First-principles data

Crystal; Symmetry; System; Theory; Remark; Result
rhombohedral Nb3VTe8; R-3m; -; rVV10; not the ground state; "cell length a 7.447 angstrom; unit-cell parameter c 21.18 angstrom; density 6.615 g/cc; avg. NN distance r_NN 2.803 angstrom; mean interlayer distance 7.058 angstrom"
Sc4RuCu2Ga; R-3m; -; DFT-r2SCAN; -; "cell length a 4.596 angstrom; unit-cell parameter c 22.61 angstrom"
hexagonal Rb2Ag2SeTe; P-6m2; -; DFT-r2SCAN; -; "cell length a 4.704 angstrom; unit-cell parameter c 10.06 angstrom"
NiAs-type niobium(II) sulfide; -; tellurium incorporated on the sulfur sublattice (Te_{S}), 1 of 18 replaced; DFT-r2SCAN; -; "cell length a 3.338 angstrom; unit-cell parameter c 6.649 angstrom; average distance from the impurity site to the 6 nearest atoms 2.805 angstrom; atomic volume change ΔΩ/Ω_0 2.786 %"